{"formula": "B interstitial at the Σ5 (310)/[001] symmetric tilt GB in NiSi2 (fluorite structure)", "case": "1 solute atom per 0.92 nm²", "xc": "DFT (PBEsol)", "remark": "not checked against measurements", "segregation energy at the most stable site, relative to an interstitial site in bulk NiSi2 (negative = favourable) [eV]": -3.23}